Simulation summary

| compound | symmetry | functional | remark | result |
|---|---|---|---|---|
| Al4SnGeTe2 | I-42m, #121 | HSE06 | - | calculated least direct gap 1.44 eV |
| Ra2HfTiO6 | Fm-3m, #225 | HSE06 | - | calculated least direct gap 3.97 eV; density 9.21 g/cm³; energy above competing phases 20 meV/atom |
| BPH4 | P3_1, #144 | HSE06 | - | calculated least direct gap 6.64 eV |
| InAl2BiSb2 | I-4m2, #119 | HSE06 | - | calculated least direct gap 0.92 eV |
| RbErMgBr6 | P312, #149 | HSE06 | 4f levels left out | calculated least direct gap 5.55 eV; calculated band gap with spin-orbit coupling 5.30 eV |
| Li2MgCdBi2 | P-4m2 | HSE06 | - | calculated least direct gap 0.35 eV |
| Lu2BeO4 | Pnma | r²SCAN | - | calculated least direct gap 4.37 eV |
| Li5MgNbP4 | P-42m | HSE06 | - | calculated least direct gap 1.63 eV; density 2.35 g/cm³; energy above competing phases 192 meV/atom |
| Ra2ZrSi2O8 | C2/m, #12 | HSE06 | - | calculated least direct gap 5.96 eV; calculated band gap with spin-orbit coupling 5.76 eV |
| V2W2O11 | C2/m, #12 | r2SCAN+U | - | calculated least direct gap 1.87 eV |
| CuPtGe2O7 | C2/m, #12 | r2SCAN+U | - | calculated least direct gap 1.26 eV |
| RhSiSe | P2_1/c, #14 | HSE06 | - | calculated least direct gap 1.24 eV |